Calculations on CdHg3S3Te [Pmn2_1, no. 31] with HSE06 (remark: doubtful: it includes the strain energy of another functional's geometry) yield an enthalpy of mixing ΔH_mix from the Pmn21 end members Hg4S3Te and Cd4S3Te of 1.013 meV atom⁻¹.
With HSE06, we obtain for Cd3HgS3Te [Pc, no. 7] (remark: doubtful: it includes the strain energy of another functional's geometry) an enthalpy of mixing ΔH_mix from the Pmn21 end members Hg4S3Te and Cd4S3Te of 0.877 meV atom⁻¹.